Computed values

Crystal & System & Method & Remark & Isotropic part of the ⁵¹V A tensor [MHz] & ⁵¹V anisotropic hyperfine coupling constant b (A∥ = A_iso + 2b) [MHz] \\
\hline
A-La₂O₃ & vanadium dopant on a La site, charge 0, spin 1, about C3v symmetry, nucleus: V with 4 O at 1.91 to 1.97 Å, part of the defect and with the most spin & DD-PBE0 on HSE06 geometries & transition-metal guests' couplings missed their lab check; the orbital term is left out, and may be large & -124 & 49.7 \\
4H-SiC & C antisite on the Si site adjacent to a vanadium dopant on a Si site, 4H polytype, charge -1, spin 1, on the quasi-cubic site of Si and the quasi-cubic site of Si, about C1 symmetry, nucleus: V with 4 C at 2.01 to 2.05 Å, part of the defect and with the most spin & r2SCAN on HSE06 geometries & transition-metal guests' couplings missed their lab check; the orbital term is left out, and may be large & -15.3 & 6.55 \\
anatase TiO₂ & vanadium dopant on a Ti site, charge 0, spin 1/2, about Cs symmetry, nucleus: V with 6 O at 1.77 to 2.08 Å, part of the defect and with the most spin & PBEsol on HSE06 geometries & transition-metal guests' couplings missed their lab check; the orbital term is left out, and may be large & -99.0 & -86.1 \\